Computed values

Crystal; Symmetry; System; Theory; Magnetic moment [μB/atom]
intermetallic MnFe3PtNi3; Imm2; +1% (001) biaxial strain; PBEsol; 1.58